Compound & Space group & Case & Theory & Result & observed \\
\hline
CdHg$_2$Zn$_3$Te$_6$ & Pmm2 & - & r2SCAN meta-GGA & volume 32 Å³/atom & - \\
SrCuYSe$_3$ & P2$_1$/m & lattice parameters set to SrCuBiSe$_3$ values & HSE06 hybrid DFT & theoretical smallest direct gap 1.620 eV & - \\
indium monosulfide & Cmcm & - & HSE12 & theoretical band gap 0.0 eV & InS (orthorhombic, Pnnm): band gap = 2.07 eV (4.2 K) \\
Nb$_3$Si$_2$ & P4/mbm & - & r2SCAN meta-GGA & density of states within about 0.2 eV of the Fermi level 0.599 states/eV per atom & - \\
Nb$_2$Ru$_3$Sn$_2$ & R3m & - & HSE06 hybrid DFT & theoretical smallest direct gap 1.423 eV; hole mass (harmonic mean over directions) 0.472 m_e & - \\
SrAg$_2$Au$_2$ & I4/mmm & - & MS-PBEl & theoretical band gap 0.0 eV & - \\
Ti$_3$Ru$_2$Zn & P4/mmm & - & r²SCAN+SOC & volume 15 Å³/atom & - \\
W2Co3Cu & R-3m & on the lattice of Nb2Co3Cu & r2SCAN meta-GGA & spin polarisation near the Fermi level -30.66 %; largest spin moment on one atom 1.961 μB & - \\